| Crystal | Space group | Method | Result |
|---|---|---|---|
| Li2SnSiS4 | I-42m | an optimally tuned hybrid (PBE-based) | optimally tuned short-range exact-exchange fraction 29.0 %; spread of the Wannier function used for tuning 2.46 Å² |
| TaFeAs | Pnma | DFT-r2SCAN | solar absorption efficiency of a flat surface 44 %; visible light transmission (VLT) at 200 nm film thickness 0.00 %; localized surface plasmon resonance quality factor −ε1/ε2 at 555 nm 0.00; optical reflectivity at a wavelength of 555 nm 52 % |